Computed values

SiOCH, modeled as methylated amorphous SiO2 with 2.8 Si-CH3 and 1.4 OH per nm², TaCl5 adsorbed, slab cell with a surface area of 1.45 nm²
functional: rev-vdW-DF2//r2SCAN+rVV10
remark: not checked against measurements; one patch of a glass that a learned potential made; the slab may have a lower form
molecular adsorption energy (negative if bound): -0.80 eV